compound, symmetry, method, result
CoCuGa2, "P4/mmm, No. 123", DFT (r2SCAN), "normalized volume derivative of the magnetic moment, (V/M)(dM/dV) 1.46; bulk modulus B 147 GPa"
Sc3Cu3Ge2Si, P-62m, DFT (r2SCAN), Bader partial charge averaged over Sc sites 1.55 e; Bader partial charge averaged over Cu sites -0.32 e; Bader partial charge averaged over Ge sites -1.43 e; Bader partial charge averaged over Si sites -0.83 e